First-principles data

Within r2SCAN meta-GGA, V6IrGe [Pm-3] is found to have an ε2^inter(3 eV) of 18 and an ε2^inter(5 eV) of 11.
YbYAl6(BO3)8 [R32, No. 155] was studied in r2SCAN meta-GGA, where its absolute difference between majority- and minority-spin VBM energies equals 0.00 eV and its opposite-spin conduction band edge above the CBM equals 5.69 eV.
Within r2SCAN+rVV10, C8H30N4O12P4 [P-1, No. 2] is found to have a CBM effective mass of 1.60 m0.
Hf3ZnN [Cmcm, No. 63] was studied in r2SCAN meta-GGA, where its elastic stiffness constant C11 equals 311 GPa, its elastic stiffness constant C12 equals 116 GPa, its elastic stiffness constant C13 equals 90.0 GPa, its elastic stiffness constant C22 equals 250 GPa, its elastic stiffness constant C23 equals 92.5 GPa and its elastic stiffness constant C33 equals 307 GPa.
Sr2CoMoO6 [C2/m, No. 12] was studied in GW (G₀W₀@r2SCAN), where its calculated bandgap energy equals 1.24 eV.
Tb2Ni2Zn [Immm] was studied in r2SCAN meta-GGA, where its elastic stiffness constant C11 equals 151 GPa, its elastic stiffness constant C12 equals 73.1 GPa, its elastic stiffness constant C13 equals 77.6 GPa, its elastic stiffness constant C22 equals 137 GPa, its elastic stiffness constant C23 equals 62.7 GPa and its elastic stiffness constant C33 equals 139 GPa.
Within r2SCAN meta-GGA, Li3Rh2Ga3 [R3m, No. 160] is found to have an E_form of -0.57 eV per atom.
Sc3PdAl3Si2 [P-62m, No. 189] was studied in r2SCAN meta-GGA, where its Fermi-level DOS projected onto Sc 3d orbitals (per eV per Sc atom) equals 0.66, its Fermi-level DOS projected onto Pd 4d orbitals (per eV per Pd atom) equals 0.22, its Fermi-level DOS projected onto Al 3p orbitals (per eV per Al atom) equals 0.23 and its Fermi-level DOS projected onto Si 3p orbitals (per eV per Si atom) equals 0.14.
Within r2SCAN meta-GGA, SrCa3 [P4/mmm] is found to have a mean atoms-in-molecules (AIM) charge on Sr of 0.80 e and a mean atoms-in-molecules (AIM) charge on Ca of -0.27 e.
Within r2SCAN meta-GGA, HfAuSi [C2/m, No. 12] is found to have a ρλ product along the least favorable axis of 26.5 ×10⁻¹⁶ Ω m².
Within r2SCAN meta-GGA, CuAu2Zn [P4/mmm, No. 123] is found to have an ε2^inter(3 eV) of 9.2 and an ε2^inter(5 eV) of 4.5.
Within r2SCAN meta-GGA, NaLiScF5 [C2/c, No. 15] is found to have a modulus of the lithium nuclear quadrupole coupling e²Qq/h of 0.054 MHz, a max. NQR freq. (Li) of 0.028 MHz, a Vzz at the Sc nucleus of 3.10 ×10²¹ V/m², an EFG asymmetry (Sc) of 0.82, a modulus of the scandium nuclear quadrupole coupling e²Qq/h of 16.5 MHz and a max. NQR freq. (Sc) of 3.27 MHz.